the Σ33(554)[1-10] symmetric tilt boundary in a bcc Ta bicrystal was studied in RPBE (remark: the same calculation in r2SCAN missed its lab check), where its grain boundary formation energy equals 1.394 J/m2.

Within GGA-PBEsol, the Σ41 (443)[1-10] symmetric tilt grain boundary in fcc Cu (remark: the same calculation in r2SCAN missed its lab check; a lower structure may exist; may depend on the cell's size) is found to have a grain boundary formation energy of 0.651 J/m2.

fcc iridium bicrystal with a Σ3 [1-10] asymmetric tilt boundary joining (55-1) and (117) planes was studied in GGA-PBEsol (remark: the same calculation in r2SCAN missed its lab check), where its grain boundary formation energy equals 1.346 J/m2.

Within r2SCAN meta-GGA, the Σ61 (650)[001] symmetric tilt grain boundary in fcc Rh (remark: this method missed its lab check; a lower structure may exist; may depend on the cell's size) is found to have a GBE of 1.099 J/m2 and a Vxs/A of 0.20 Å.

the Σ99 (557)[1-10] symmetric tilt grain boundary in diamond-cubic Ge was studied in r2SCAN meta-GGA (remark: not checked against measurements; a lower structure may exist; may depend on the cell's size), where its grain boundary formation energy equals 0.416 J/m2 and its boundary excess volume Vxs per unit area equals 0.26 Å.

the Σ51 (117)[1-10] symmetric tilt grain boundary in CsCl-type NiAl was studied in GGA-PBEsol (remark: not checked against measurements), where its grain boundary formation energy equals 1.072 J/m2.

the asymmetric 48.2° grain boundary (5 -7 1)/(-1 -1 1) (Σ15) in bcc W was studied in RPBE (remark: not checked against measurements), where its GBE equals 2.49 J/m2.

Within RPBE, the Σ9 (111)/(-1-15)[1-10] asymmetric tilt grain boundary in rock-salt TiC (remark: not checked against measurements) is found to have a grain boundary formation energy of 1.877 J/m2.